Computed values

DFT-HSE06 predicts that a substitutional molybdenum impurity at the silicon site in 4H-SiC (4H polytype, charge -1, spin 3/2, on the quasi-cubic site of Si, about Cs symmetry, nucleus: Si with 4 C at 1.85 to 1.91 Å, 3.06 Å from the atom with the most spin, mean of 3 alike) has a net spin on the atom (in its Voronoi cell) of 0.019 electrons, a net s spin on the atom (in its PAW sphere) of 0.005 electrons, a net p spin on the atom (in its PAW sphere) of 0.006 electrons and a net d spin on the atom (in its PAW sphere) of 0.002 electrons.